Simulation summary

Compound  System  Theory  Remark  Solute segregation energy to the energetically preferred site from a substitutional site in bulk CoSi2 (negative if bound) [eV]
substitutional As on the Si site at the Si-terminated CoSi2(111)/Ti(0001) coincidence interface  one solute atom per 0.86 nm², matched at 7:12 surface cells, rotated by 10.9°, Ti strained by -2.2% and -2.2%  RPBE  not checked against measurements; an idealized interface, with no sites tried inside the Ti; the partner has distorted; the interface was relaxed in a higher electronic state  -0.61
Si substituting for Co at the Σ11 (113)[1-10] symmetric tilt grain boundary in fluorite CoSi2  one antisite atom per 0.94 nm²  r2SCAN  not checked against measurements; the antisite atom relaxes over 1 Å off that site  0.11